formula & space group & functional & remark & top zone-centre optical mode [cm⁻¹] \\
\hline
Mg4Pd2GaAl & P-6m2 & PET-OMat-S (machine-learned potential) & without LO-TO splitting & 302 \\